Simulation summary

formula & system & functional & remark & harmonic normal-mode frequency [cm-1] \\
\hline
OH-terminated α-cristobalite SiO$_2$(101) with 4.9 single Si-OH groups per nm² & band of the torsion of OH bonded to Hf (the higher in wavenumber of 2 such; one mode per cell) at the reacting site before the step O-Hf(C5H5)(OH)2* + H2O → O-Hf(OH)3* + CpH (earlier: HfCp(NMe2)3 binds at O-H and loses NMe2 as HNMe2, then H2O replaces the grafted group's NMe2 with OH, releasing HNMe2 (twice)), 1.6 nm² cell & GGA-PBEsol & such values missed their lab check in r2SCAN+rVV10; less sure, as it couples to atoms that were held & 595 \\